{"compound": "Th6NiC4", "space_group": "Cmcm, no. 63", "method": "r2SCAN meta-GGA", "intraband plasma energy at the r2SCAN level [eV]": 2.77, "r2SCAN resistivity of a square wire of width 8 nm at 300 K [μΩ cm]": 89.0, "phonon-limited resistivity at 77 K from the Ziman formula (r2SCAN) [μΩ cm]": 17.40, "τ_Drude (300 K, r2SCAN) [fs]": 5.6, "temperature coefficient of the phonon-limited resistivity at 300 K [% per K]": 0.379, "ρ_max/ρ_min over crystal directions in r2SCAN": 3.20}